Calculated properties

[r2SCAN] C2In3La9 (P-3m1, no. 164), neutral In antisite on the La site (14-fold site), 28-atom host supercell, chemical potentials taken from the elemental phases: E_form = 0.86 eV
[PBEsol] Cl6NbRb2 (Fm-3m, no. 225), Ta substitutional on Nb, on 1 of 4 sublattice sites: density of states within about 0.4 eV of the Fermi energy = 0.754 states/eV per atom
[r2SCAN] InO6SbSr2 (C2/m, no. 12), neutral missing O atom (4-fold site), 30 atoms per supercell: average outward relaxation of the first-neighbor shell around the defect = -0.061 angstrom, maximum change in position of a host atom = 0.474 angstrom
[PET-OMAD-S (machine-learned potential)] CaGaGePd2 (P4/nmm, no. 129): isotropic shear modulus μ (Hill approximation) = 17.65 GPa, Hill Young's modulus E_H = 49.74 GPa, C11 = 113.6 GPa, C12 = 63.53 GPa, C13 = 96.83 GPa, C33 = 125.9 GPa
[r2SCAN+rVV10+SOC] Mo5Nb4Ti(110) (P4/mmm, no. 123), slab thickness = 4.5 Å (remark: doubtful): density of states within about 0.2 eV of the Fermi energy = 1.498 states/eV per atom
[LDA] Bi2La3Te(11-20) (P-3m1, no. 164), slab thickness = 4.6 Å: density of states within about 0.2 eV of the Fermi energy = 0.524 states/eV per atom
[MACE-MPA-0 (machine-learned potential)] HfZr4Zn (P4/mmm): volume per atom = 21.6 Å³ per atom
[r2SCAN-L] Pt3Se8Ti (P2/m, no. 10) (remark: doubtful: it includes the strain energy of another functional's geometry): formation enthalpy = -0.57 eV/atom